First-principles data

Ca2MgZn4Al3 [P-4m2], V_Zn^{0} defect (site 2 of 3), 30-atom cell, from the pure elements; PET-OMAD-S (machine-learned potential); defect formation enthalpy ΔHf 0.98 eV
orthorhombic KCNS, V_S^{0} defect, 32-atom cell, from the pure elements; DFT (LDA) (remark: doubtful: it includes the strain energy of another functional's geometry); defect formation enthalpy ΔHf 1.94 eV
RuI3 [P6_3/mcm], O_i^{0} defect, 24-atom cell, I-rich; GAM (remark: doubtful: it includes the strain energy of another functional's geometry); defect formation enthalpy ΔHf -0.08 eV
InAl5 [P4/mmm], In_Al^{0} defect (site 3 of 3), 54-atom cell, In-rich; DFT-r2SCAN; defect formation enthalpy ΔHf 0.51 eV